DFT results

AsSn$_2$Sr$_5$ (space group I4/mcm)
functional: DFT (r2SCAN)
per-atom electron population of the occupied Sn(5s) states: 1.6
mean energy of the filled tin 5s states measured from the valence band edge: -6.80 eV
per-atom electron population of the occupied Sn(5p) states: 4.1
mean energy of the filled tin 5p states measured from the valence band edge: -1.33 eV
per-atom electron population of the occupied As(4s) states: 1.9
mean energy of the filled arsenic 4s states measured from the valence band edge: -9.87 eV

Li6Ce4F19 (space group I23)
functional: r2SCAN+U
per-atom electron population of the occupied Ce(4f) states: 1.0
mean energy of the filled cerium 4f states measured from the Fermi level: -0.77 eV

Ru$_2$TaYb (space group P4/mmm)
functional: DFT (r2SCAN)
per-atom electron population of the occupied Ru(4d) states: 7.4
mean energy of the filled ruthenium 4d states measured from the Fermi level: -2.51 eV

SmNiO3 (space group Pnma)
functional: r2SCAN+U
per-atom electron population of the occupied Sm(5d) states: 1.2
mean energy of the filled samarium 5d states measured from the valence band edge: -3.40 eV
per-atom electron population of the occupied Ni(3d) states: 8.1
mean energy of the filled nickel 3d states measured from the valence band edge: -3.76 eV
per-atom electron population of the occupied O(2p) states: 4.9
mean energy of the filled oxygen 2p states measured from the valence band edge: -2.94 eV

AmO$_3$Rb$_2$ (space group C2/m)
functional: DFT (r2SCAN)
per-atom electron population of the occupied Rb(4p) states: 5.9
mean energy of the filled rubidium 4p states measured from the valence band edge: -11.16 eV
per-atom electron population of the occupied Am(6d) states: 1.4
mean energy of the filled americium 6d states measured from the valence band edge: -3.22 eV
per-atom electron population of the occupied Am(5f) states: 5.9
mean energy of the filled americium 5f states measured from the valence band edge: -1.32 eV